clean monoclinic HfO<sub>2</sub>(-111) surface, surface O atom (bonded to 2 Hf, and to Si of the adsorbate; level with the adsorbate-free surface's top heavy atom) beside intact adsorbed Si2H6, adsorbed at a surface density of 0.76 × 10¹⁴ per cm²; r²SCAN on r²SCAN+rVV10 geometries (remark: at best metastable, as a reacted form is lower); Bader charge of O (ground state) -1.45 e; Bader charge of O (with the core hole, counting its charge) -0.87 e